Crystal	Space group	Method	Result
YScTe2	P-3m1	r²SCAN+rVV10	mean Bader charge (Y) 1.57 e; mean Bader charge (Sc) 1.47 e; mean Bader charge (Te) -1.52 e
K3CeSn2Se6	C2/m	r²SCAN+rVV10	mean Bader charge (K) 0.79 e; mean Bader charge (Ce) 1.83 e; mean Bader charge (Sn) 1.07 e; mean Bader charge (Se) -1.06 e